Simulation summary

NiGaO<sub>3</sub> in No. 194, under biaxial strain of -0.5% in the (11-20) plane; DFT (r2SCAN); magnetic moment per atom 0.20 Bohr magnetons per atom
MnNi<sub>3</sub>Ga<sub>2</sub> in No. 164; r2SCAN+SOC; magnetic moment per atom 0.76 Bohr magnetons per atom
CoV in No. 221; DFT (r2SCAN); magnetic moment per atom 0.98 Bohr magnetons per atom
HfMnAu4 in P4/mmm, at 8 GPa; DFT (r2SCAN); magnetic moment per atom 0.69 Bohr magnetons per atom
VOCl (vanadium oxymonochloride) in No. 12; rVV10; magnetic moment per atom 0.67 Bohr magnetons per atom
L21 MnCu<sub>2</sub>Al; AM05; magnetic moment per atom 0.87 Bohr magnetons per atom [expt.: saturation moment per atom 1 μB (L2_1 (Heusler), approximate, per Mn atom, fully ordered, extrapolated to 0 K)]
LaNiO2 in P4/mmm; optB88-vdW; magnetic moment per atom 0.00 Bohr magnetons per atom
Mn<sub>2</sub>Fe<sub>3</sub> in No. 12; DFT (r2SCAN) (remark: doubtful: the run may have ended in a false, metastable or unconverged electronic or spin state); magnetic moment per atom 1.77 Bohr magnetons per atom
CrAu<sub>2</sub>Pd in No. 123; hybrid DFT (HSE06); magnetic moment per atom 1.10 Bohr magnetons per atom
HfFe5 in F-43m; PBEsol+SOC; magnetic moment per atom 1.78 Bohr magnetons per atom
Mn<sub>4</sub>Pd<sub>3</sub>Pt in No. 123; hybrid DFT (HSE06) (remark: not the ground state); magnetic moment per atom 2.36 Bohr magnetons per atom
D019 Mn<sub>3</sub>Ge, uniaxial [0001] strain of -2.25%, laterally clamped; hybrid DFT (HSE06); magnetic moment per atom 3.13 Bohr magnetons per atom [expt.: unstrained Mn3Ge (D0_22, I4/mmm): saturation moment per atom 0.23 μB (298 K, composition Mn3.4Ge)]